Simulation summary

Q: What does LC-ωPBE-D3(BJ)/SMD//B3LYP-D4 give for the splitting of SiCl3-Cl at the Si-Cl bond by F⁻ under aqueous conditions (3 additional explicit water molecules, 1 M etchant, associative mechanism) (remark: this method missed its lab check; rough, as its top isn't a saddle)?
A: The overall free-energy barrier ΔG‡ (25 °C, largest climb from the reactants or any earlier minimum) is 45.2 kJ/mol and the log10(k_Eyring/s⁻¹) per bond at 25 °C with 1 mol/L etchant is 4.9.

Q: What does ωB97M-V/C-PCM//B3LYP-D4 give for the aqueous cleavage of the Si-N bond of Si(NH2)2(OH)-NHSiH3 (a cluster model of silicon nitride) by HO2⁻ (keeping its O-O bond) (3 additional explicit water molecules, 1 M etchant, associative mechanism) (remark: this method missed its lab check; ωB97M-V's Si-N barriers are far below those from measured etch rates)?
A: The overall free-energy barrier ΔG‡ (25 °C, largest climb from the reactants or any earlier minimum) is 59.1 kJ/mol and the log10(k_Eyring/s⁻¹) per bond at 25 °C with 1 mol/L etchant is 2.4.

Q: What does ωB97M-V/SMD//B3LYP-D4 give for the aqueous reaction in which the HO2⁻ anion oxidizes the silicon–germanium bond of the SiGe model cluster SiH(OH)2-GeH3 (extra explicit H2O: 3, etchant: 1 mol/L, reaction type: multistep oxidation) (remark: this method missed its lab check; ωB97M-V's barriers for Ge and SiGe are far above those from measured etch rates)?
A: The overall free-energy barrier ΔG‡ (25 °C, largest climb from the reactants or any earlier minimum) is 29.5 kJ/mol, the log10(k_Eyring/s⁻¹) per bond at 25 °C with 1 mol/L etchant is 7.6 and the per-bond log_10(k_TST/L mol⁻¹ s⁻¹) at 25 °C in the dilute limit is 9.9.

Task: estimate the r2SCAN-D4/SMD//B3LYP-D4 result for the aqueous cleavage of the Si-Br bond of Si(SiH3)3-Br (a cluster model of silicon after a halogen's etch) by water (helped by F⁻) (3 additional explicit water molecules, 1 M etchant, direct pathway without an adduct, not the lowest path found) (remark: this method missed its lab check; rough, as a constrained structure stands in for a saddle).
Answer: overall free-energy barrier ΔG‡ (25 °C, largest climb from the reactants or any earlier minimum) 31.2 kJ/mol

Q: What does r2SCAN-D4/SMD//B3LYP-D4 give for the reaction of NH2OH, via its O atom, with the SiO2 cluster model Si(OH)3-OSiH3 that breaks the Si–O bond in aqueous solution (3 additional explicit waters, etchant concentration 1 mol/L, associative mechanism, alternative to the lowest-energy path located) (remark: this method missed its lab check)?
A: The overall free-energy barrier ΔG‡ (25 °C, largest climb from the reactants or any earlier minimum) is 78.9 kJ/mol.

Task: estimate the PBE0-D3(BJ)/SMD//B3LYP-D4 result for the wet-etch step in which aqueous HF2⁻ breaks the Si-O bond of the SiO2 cluster model SiF3-OSiH3 (3 additional explicit water molecules, 1 M etchant, associative mechanism) (remark: this method missed its lab check; rough, as its top isn't a saddle).
Answer: overall free-energy barrier ΔG‡ (25 °C, largest climb from the reactants or any earlier minimum) 30.4 kJ/mol and log10(k_Eyring/s⁻¹) per bond at 25 °C with 1 mol/L etchant 7.5

Q: What does DLPNO-CCSD(T)/CBS//B3LYP-D4 plus ωB97M-V/SMD solvation give for Si–N bond cleavage by F⁻ in the silicon nitride cluster model Si(OH)2F-NHSiH3 in aqueous solution (3 additional explicit water molecules, 1 M etchant, associative mechanism) (remark: this method missed its lab check; ωB97M-V's Si-N barriers are far below those from measured etch rates)?
A: The overall free-energy barrier ΔG‡ (25 °C, largest climb from the reactants or any earlier minimum) is 62.0 kJ/mol and the log10(k_Eyring/s⁻¹) per bond at 25 °C with 1 mol/L etchant is 1.9.

Q: What does LC-ωPBE-D3(BJ)/SMD//B3LYP-D4 give for the oxidative attack of aqueous H2O2 on the Ge–Si bond of the Ge(OSiH3)(SiH3)2-SiH3 cluster used to model SiGe below its native oxide (extra explicit H2O: 3, etchant: 1 mol/L, reaction type: multistep oxidation) (remark: this method missed its lab check; ωB97M-V's barriers for Ge and SiGe are far above those from measured etch rates)?
A: The overall free-energy barrier ΔG‡ (25 °C, largest climb from the reactants or any earlier minimum) is 127.4 kJ/mol and the log10(k_Eyring/s⁻¹) per bond at 25 °C with 1 mol/L etchant is -9.5.

Task: estimate the LC-ωPBE-D3(BJ)/SMD//B3LYP-D4 result for the breaking of the Sn-O bond in a cluster model of SnO2, Sn(OH)3-OSn(OH)3, on reaction with F⁻ in the aqueous phase (1 further explicit water, etchant at 1 mol/L, a path on which the metal first binds the new group) (remark: this method missed its lab check; the metal has fewer neighbors than in many solids, so may react far more easily than its film; the metal may hold too few waters; with so few waters the separated reactants lie too high, so the etchant seems too reactive; ωB97M-V's barriers on metals are below measured ones; forms with a further bridge, which can be much lower, were left out).
Answer: overall free-energy barrier ΔG‡ (25 °C, largest climb from the reactants or any earlier minimum) 70.0 kJ/mol and log10(k_Eyring/s⁻¹) per bond at 25 °C with 1 mol/L etchant 0.5

Q: What does r2SCAN-D4/SMD//B3LYP-D4 give for the aqueous cleavage of the Si-Si bond of Si(GeH3)2(OH)-SiH3 (a cluster model of SiGe) by F⁻ (3 further explicit waters, etchant at 1 mol/L, associative path) (remark: this method missed its lab check)?
A: The overall free-energy barrier ΔG‡ (25 °C, largest climb from the reactants or any earlier minimum) is 71.8 kJ/mol and the log10(k_Eyring/s⁻¹) per bond at 25 °C with 1 mol/L etchant is 0.2.

Q: What does LC-ωPBE-D3(BJ)/SMD//B3LYP-D4 give for the aqueous cleavage of the Si-Si bond of Si(SiH3)(CH3)(OH)-SiH3 (a cluster model of silicon with carbon) by water (3 further explicit waters, in pure water, direct path with no adduct) (remark: this method missed its lab check)?
A: The overall free-energy barrier ΔG‡ (25 °C, largest climb from the reactants or any earlier minimum) is 119.9 kJ/mol and the log₁₀(k_TST/s⁻¹) per bond (pure H₂O, 25 °C) is -8.2.

Task: estimate the ωB97M-V/SMD//B3LYP-D4 result for Ge(SiH3)F2–SiH3 + H2O (aqueous Ge–Si cleavage, SiGe cluster model) (alternative associative route rather than the lowest found, in neat water with 3 additional explicit waters) (remark: this method missed its lab check; ωB97M-V's barriers for Ge and SiGe are far above those from measured etch rates).
Answer: overall free-energy barrier ΔG‡ (25 °C, largest climb from the reactants or any earlier minimum) 161.5 kJ/mol

Q: What does LC-ωPBE-D3(BJ)/SMD//B3LYP-D4 give for the aqueous cleavage of the Si-O bond of Si(C2H5)(OH)2-OSiH3 (a cluster model of a low-k film or a silane's monolayer) by water (extra explicit H2O: 3, medium: pure water, mechanism: associative) (remark: this method missed its lab check)?
A: The overall free-energy barrier ΔG‡ (25 °C, largest climb from the reactants or any earlier minimum) is 111.0 kJ/mol and the log₁₀(k_TST/s⁻¹) per bond (pure H₂O, 25 °C) is -6.7.

Q: What does ωB97M-V/C-PCM//B3LYP-D4 give for the aqueous cleavage of the Ge-O bond of Ge(OH)3-OSiH3 (a cluster model of SiGe's oxide) by OH⁻ (3 further explicit waters, etchant at 1 mol/L, associative path) (remark: this method missed its lab check)?
A: The overall free-energy barrier ΔG‡ (25 °C, largest climb from the reactants or any earlier minimum) is 31.8 kJ/mol and the log10(k_Eyring/s⁻¹) per bond at 25 °C with 1 mol/L etchant is 7.2.

Q: What does r2SCAN-D4/SMD//B3LYP-D4 give for the aqueous cleavage of the Si-N bond of Si(NHSiH3)3-NH2 (a cluster model of silicon nitride) by OH⁻ (3 further explicit waters, etchant at 1 mol/L, associative path) (remark: this method missed its lab check; ωB97M-V's Si-N barriers are far below those from measured etch rates)?
A: The overall free-energy barrier ΔG‡ (25 °C, largest climb from the reactants or any earlier minimum) is 50.5 kJ/mol and the log10(k_Eyring/s⁻¹) per bond at 25 °C with 1 mol/L etchant is 3.9.

Q: What does ωB97M-V/C-PCM//B3LYP-D4 give for the aqueous cleavage of the Si-N bond of Si(OH)3-N(SiH3)2 (a cluster model of silicon nitride) by HF2⁻ (3 further explicit waters, etchant at 1 mol/L, associative path) (remark: this method missed its lab check; ωB97M-V's Si-N barriers are far below those from measured etch rates)?
A: The overall free-energy barrier ΔG‡ (25 °C, largest climb from the reactants or any earlier minimum) is 70.1 kJ/mol and the log10(k_Eyring/s⁻¹) per bond at 25 °C with 1 mol/L etchant is 0.5.

Task: estimate the ωB97M-V/SMD//B3LYP-D4 result for the aqueous cleavage of the Zn-O bond of Zn(OH)(H2O)2-OZn(OH)(H2O)2 (a cluster model of an oxide of In, Ga, Zn or Sn, such as IGZO or ITO) by water (helped by NH3) (3 extra explicit H2O, [etchant] = 1 M, hydrolysis pathway) (remark: this method missed its lab check; the metal has fewer neighbors than in many solids, so may react far more easily than its film; the metal may hold too few waters; ωB97M-V's barriers on metals are below measured ones; forms with a further bridge, which can be much lower, were left out).
Answer: ΔG‡(25 °C, largest rise from reactants or any earlier minimum, incl. off-path) 64.0 kJ/mol and log10(k_Eyring/s⁻¹) per bond at 25 °C with 1 mol/L etchant 1.6

Q: What does DLPNO-CCSD(T)/CBS//B3LYP-D4 plus ωB97M-V/SMD solvation give for the aqueous cleavage of the Si-Si bond of Si(SiH3)F2-SiH3 (a cluster model of silicon) by HF (3 further explicit waters, etchant at 1 mol/L, associative path) (remark: this method missed its lab check)?
A: The overall free-energy barrier ΔG‡ (25 °C, largest climb from the reactants or any earlier minimum) is 84.6 kJ/mol and the log10(k_Eyring/s⁻¹) per bond at 25 °C with 1 mol/L etchant is -2.0.

Q: What does LC-ωPBE-D3(BJ)/SMD//B3LYP-D4 give for the aqueous cleavage of the In-O bond of In(OH)2(H2O)-OZn(OH)(H2O)2 (a cluster model of an oxide of In, Ga, Zn or Sn, such as IGZO or ITO) by F⁻ (3 further explicit waters, etchant at 1 mol/L, a path on which the metal first binds the new group) (remark: this method missed its lab check; the metal has fewer neighbors than in many solids, so may react far more easily than its film; the metal may hold too few waters; ωB97M-V's barriers on metals are below measured ones; forms with a further bridge, which can be much lower, were left out)?
A: The overall free-energy barrier ΔG‡ (25 °C, largest climb from the reactants or any earlier minimum) is 39.1 kJ/mol and the log10(k_Eyring/s⁻¹) per bond at 25 °C with 1 mol/L etchant is 5.9.

Task: estimate the PBE0-D3(BJ)/SMD//B3LYP-D4 result for the aqueous cleavage of the Si-H bond of Si(GeH3)2(SiH3)-H (a cluster model of SiGe) by OH⁻ (3 further explicit waters, etchant at 1 mol/L, associative path) (remark: this method missed its lab check).
Answer: overall free-energy barrier ΔG‡ (25 °C, largest climb from the reactants or any earlier minimum) 77.3 kJ/mol and log10(k_Eyring/s⁻¹) per bond at 25 °C with 1 mol/L etchant -0.8

Task: estimate the PBE0-D3(BJ)/SMD//B3LYP-D4 result for the aqueous cleavage of the Zn-O bond of Zn(OH)(H2O)2-OSn(OH)3 (a cluster model of an oxide of In, Ga, Zn or Sn, such as IGZO or ITO) by acid hydrolysis with H3O⁺ (3 extra explicit H2O, [etchant] = 1 M, hydrolysis pathway) (remark: this method missed its lab check; a structure keeps a stray imaginary mode; the metal has fewer neighbors than in many solids, so may react far more easily than its film; the metal may hold too few waters; ωB97M-V's barriers on metals are below measured ones; forms with a further bridge, which can be much lower, were left out).
Answer: overall free-energy barrier ΔG‡ (25 °C, largest climb from the reactants or any earlier minimum) 30.7 kJ/mol and log10(k_Eyring/s⁻¹) per bond at 25 °C with 1 mol/L etchant 7.4

Task: estimate the LC-ωPBE-D3(BJ)/SMD//B3LYP-D4 result for Ge–O scission by HF2⁻(aq) in the Ge(OH)3-OSiH3 cluster representing the oxide of SiGe (3 additional explicit waters, etchant concentration 1 mol/L, associative mechanism, alternative to the lowest-energy path located) (remark: this method missed its lab check; the vibrations don't confirm a saddle).
Answer: overall free-energy barrier ΔG‡ (25 °C, largest climb from the reactants or any earlier minimum) 44.3 kJ/mol

Q: What does ωB97M-V/SMD//B3LYP-D4 give for the aqueous-phase reaction of F⁻ with GeH(SiH3)F-H (SiGe cluster model) that breaks the Ge-H bond (3 additional explicit water molecules, 1 M etchant, associative mechanism) (remark: this method missed its lab check; ωB97M-V's barriers for Ge and SiGe are far above those from measured etch rates)?
A: The overall free-energy barrier ΔG‡ (25 °C, largest climb from the reactants or any earlier minimum) is 146.0 kJ/mol, the log10(k_Eyring/s⁻¹) per bond at 25 °C with 1 mol/L etchant is -12.8 and the per-bond log_10(k_TST/L mol⁻¹ s⁻¹) at 25 °C in the dilute limit is -12.8.

Task: estimate the DLPNO-CCSD(T)/CBS//B3LYP-D4 plus ωB97M-V/SMD solvation result for the wet-etch step in which aqueous NH2O⁻ breaks the Si-O bond of the SiO2 cluster model Si(OH)F2-OSiH3 (3 additional explicit water molecules, 1 M etchant, associative mechanism) (remark: this method missed its lab check).
Answer: overall free-energy barrier ΔG‡ (25 °C, largest climb from the reactants or any earlier minimum) 77.2 kJ/mol and log10(k_Eyring/s⁻¹) per bond at 25 °C with 1 mol/L etchant -0.7